1. reaction Ta(HF)N* → TaN* + HF* on N-terminated ε-TaN(10-11): rev-vdW-DF2 (remark: a reactant or product has no intact minimum) Ta–F distance in the transition state, breaking bond 3.22 Å, ν_imag of the transition state (magnitude, slab frozen) 98 1/cm, transition-state net Bader charge of the adsorbate -0.17 e, zero-point vibrational energy correction to the forward reaction barrier 0.01 eV